{"formula": "Bi1 Mn1 O5 Ti1", "sg": "Pbam, orthorhombic", "case": "temperature: 300", "xc": "Boltzmann equation in the hybrid HSE06", "mean width of the phonons, as a share of their frequency, at 300 K by the Boltzmann equation in HSE06 [%]": 4.88, "share of the lattice thermal conductivity that is tunnelling between modes at 300 K by the Boltzmann equation in HSE06 [%]": 35.01}